Simulation summary

RhSbS3, free-standing 2D crystal
functional: optPBE-vdW
E_vac − E_CBM: 4.94 eV

ScPbIO6 (space group P312, No. 149), neutral Cu interstitial, 27-atom cell
functional: DFT (PBEsol)
net magnetic moment of the simulation cell (spin only): 1 Bohr magnetons
maximum local spin moment: 0.343 Bohr magnetons

TiIrGe (space group P-62c, No. 190), neutral missing Ti atom, 36-atom cell, from the pure elements
functional: DFT (r2SCAN)
defect formation energy: 3.35 eV

Ni2HfGe2 (space group P4/nmm)
functional: DFT (LDA)
computed band gap E_g: 0.00 eV

Nb2C (space group P-3m1, No. 164), Nb-site Mn, 1 in 18
functional: DFT (LDA)
remark: doubtful: it includes the strain energy of another functional's geometry
ΔE_sub: 1.62 eV

W6Ag, thin film exposing the (110) face, about 8 Å thick ({521} on the underlying cubic axes)
functional: vdW-DF2
density of states within about 0.2 eV of the Fermi energy: 0.885 states/eV per atom

La2ScZrAs4 (space group P2/m, No. 10), neutral missing La atom (site 1 of 2), 32-atom cell, from the pure elements
functional: hybrid DFT (HSE06)
remark: doubtful: it includes the strain energy of another functional's geometry
defect formation energy: 4.59 eV

Ga2Al2S2Te3Se (space group P1)
functional: DFT (r2SCAN)
average distance between Te and its 3 nearest neighbours: 2.652 Å

Cd7Se6Te (space group I-4m2, No. 119), Se-site Cl (site 2 of 3), 1 in 12
functional: hybrid DFT (HSE06)
remark: doubtful: a missing or small moment may come from starting with too little spin, or none
net magnetic moment of the simulation cell (spin only): 0.000 Bohr magnetons
maximum local spin moment: 0.000 Bohr magnetons

Ca2Ag, thin film exposing the (10-10) face, about 7 Å thick, with Mg for the outermost Ca
functional: DFT (PBEsol)
work function: 3.18 eV

SrMgPdGe2 (space group I-4m2, No. 119), Pd-site In, 1 in 5
functional: DFT (PBEsol)
density of states within about 0.4 eV of the Fermi energy: 0.276 states/eV per atom

ilmenite-type NiTiO3
functional: evGW@r2SCAN
remark: not the ground state
computed largest energy gap near the Fermi level: 5.183 eV
computed E_LUMO − E_HOMO: 5.183 eV

Cd3HgSe4 (space group Pmn21, No. 31)
functional: r2SCAN+SOC
remark: doubtful: it includes the strain energy of another functional's geometry
ΔH_f: -0.64 eV per atom

Ca5RhPd4 (space group P4/mmm)
functional: MVS
density of states within about 0.2 eV of the Fermi energy: 0.381 states/eV per atom

Ca5Ir3O12 (space group P-62m, No. 189), Ca-site Sr (6-fold site), 1 in 10
functional: PET-OMAD-S (machine-learned potential)
ΔE_sub: 0.30 eV

SrMgAlSi3 (space group P3m1, No. 156)
functional: PET-MAD-S 1.6 (machine-learned potential)
polycrystalline transverse sound velocity: 2.985 km s⁻¹
Debye temperature from elastic constants: 363.5 K

WPt2Ni2(001) (space group C2/m, No. 12), 8.6 Å film
functional: BEEF-vdW
work function: 5.14 eV

Al4Co4Ni4CuAg3 (space group Immm, No. 71)
functional: PBEsol+DMFT
largest lasting magnetic moment of any d shell in the paramagnetic regime: 0.632 Bohr magnetons
largest instantaneous d-shell moment m_inst: 1.482 Bohr magnetons
effective mass enhancement: 1.950

W2S3Se (space group R3m, No. 160)
functional: PET-MAD-S 1.6+D3(BJ) (machine-learned potential)
average volume per atom: 18.5 Å^3/atom

RhGa4 (space group P-421c), (001) surface, 9.7 Å film
functional: OFR2
remark: doubtful: it includes the strain energy of another functional's geometry
γ_surf: 1.13 J/m2

Hf2Zr2Co2In5 (space group P2/m, No. 10), neutral missing Zr atom, 33-atom cell
functional: HISS
density of states within about 0.4 eV of the Fermi energy: 0.389 states/eV per atom

Al5PAsSb3 (space group R3m, No. 160), Al-site Si (next to 3 P and 1 Sb), 1 in 20
functional: r2SCAN+rVV10
ΔE_sub: 1.99 eV

IrRhCo2(100) (space group I-4m2, No. 119), 7.2 Å film
functional: HSEsol
computed band gap E_g: 0.00 eV

Fr2AgBiCl6 (space group Fm-3m, No. 225), Bi-site Mg, 1 in 4
functional: hybrid DFT (HSE06)
computed largest energy gap near the Fermi level: 2.685 eV
computed E_LUMO − E_HOMO: 0.000 eV

chalcopyrite MgSiAs2 (space group I-42d), Au substituting for Mg, 1 in 16
functional: hybrid DFT (HSE06)
remark: doubtful: it includes the strain energy of another functional's geometry
ΔE_sub: 1.97 eV

Zr2Nb2WC5 (space group Cm, No. 8), neutral missing Zr atom (site 1 of 2), 30-atom cell, from the pure elements
functional: hybrid DFT (HSE06)
remark: doubtful: it includes the strain energy of another functional's geometry
defect formation energy: 6.96 eV

SnGe9 (space group I-4m2), neutral Ge vacancy (site 1 of 5), 30-atom cell
functional: r2SCAN-L
density of states within about 0.4 eV of the Fermi energy: 0.210 states/eV per atom

In2Sb2Te5S (space group Cm, No. 8)
functional: DFT (LDA)
density of states within about 0.4 eV of the Fermi energy: 0.221 states/eV per atom
energy of mixing ΔE_mix (reference states: InSbS3 and InSbTe3, both in space group P3m1): 14.91 meV per atom

Cs2Br2Cl3F (space group P3m1, No. 156)
functional: DFT (PBEsol)
average volume per atom: 43.8 Å^3/atom

FePd3Cu (space group Cmcm)
functional: EAM (force field)
average volume per atom: 13.7 Å^3/atom

PuIn(101) (space group P4/mmm, No. 123), 10.5 Å film
functional: DFT (r2SCAN)
remark: doubtful: it includes the strain energy of another functional's geometry
γ_surf: 0.78 J/m2

Al2S2Se (space group I41md, No. 109)
functional: PET-MAD-S 1.6 (machine-learned potential)
second-order elastic constant C44: 23.50 GPa
Poisson's ratio ν_H in the Hill approximation: 0.212
longitudinal sound velocity v_l (polycrystalline): 4.815 km s⁻¹
polycrystalline transverse sound velocity: 2.909 km s⁻¹
Debye temperature from elastic constants: 329.3 K